Calculated properties

formula; symmetry; system; functional; largest atomic spin magnetic moment [μB]
CdCoF5; Immm; spins alternating (110) planes; LDA; 2.853